{"compound": "amorphous Ta82Al18 oxide", "method": "r2SCAN with HSE06's shift", "remark": "a learned potential made the glass", "calculated E_Tauc [eV]": 4.67, "RI at 633 nm": 2.043}
{"compound": "amorphous Si oxynitride with 67% N", "method": "r2SCAN with HSE06's shift", "remark": "a learned potential made the glass", "calculated E_Tauc [eV]": 5.00, "RI at 633 nm": 1.864}
{"compound": "amorphous La0.5Hf0.29Zr0.21O1.75", "method": "r2SCAN with HSE06's shift", "remark": "a learned potential made the glass", "calculated E_Tauc [eV]": 5.27, "RI at 633 nm": 2.083}
{"compound": "amorphous Al56B37Si7 oxide", "method": "r2SCAN with HSE06's shift", "remark": "a learned potential made the glass", "calculated E_Tauc [eV]": 6.37, "RI at 633 nm": 1.589}
{"compound": "amorphous As33Ga12Se55", "method": "r2SCAN with HSE06's shift", "remark": "a learned potential made the glass; this method failed a lab check: Tauc gap, between like materials", "calculated E_Tauc [eV]": 1.51}
{"compound": "amorphous Se0.85Sn0.15", "method": "r2SCAN with HSE06's shift", "remark": "a learned potential made the glass; this method failed a lab check: Tauc gap, between like materials", "calculated E_Tauc [eV]": 1.41}
{"compound": "amorphous Ge0.42Se0.31As0.15Sb0.12", "method": "r2SCAN with HSE06's shift", "remark": "a learned potential made the glass; this method failed a lab check: Tauc gap, between like materials", "calculated E_Tauc [eV]": 0.583}
{"compound": "amorphous La0.6Si0.17Hf0.14Zr0.09O1.7", "method": "r2SCAN with HSE06's shift", "remark": "a learned potential made the glass", "calculated E_Tauc [eV]": 5.52, "RI at 633 nm": 1.998}
{"compound": "amorphous Ta0.78Hf0.13Zr0.09Ox", "method": "r2SCAN with HSE06's shift", "remark": "a learned potential made the glass", "calculated E_Tauc [eV]": 4.70, "RI at 633 nm": 2.142}
{"compound": "amorphous aluminum silicon oxynitride (Al0.8Si0.2O0.903N0.465)", "method": "r2SCAN with HSE06's shift", "remark": "a learned potential made the glass", "calculated E_Tauc [eV]": 4.93, "RI at 633 nm": 1.798}
{"compound": "amorphous AlLaOx (Al:La = 50:50)", "method": "r2SCAN with HSE06's shift", "remark": "a learned potential made the glass", "calculated E_Tauc [eV]": 5.56, "RI at 633 nm": 1.903}
{"compound": "amorphous Si65P23Al12 oxide", "method": "r2SCAN with HSE06's shift", "remark": "a learned potential made the glass", "calculated E_Tauc [eV]": 7.50, "RI at 633 nm": 1.491}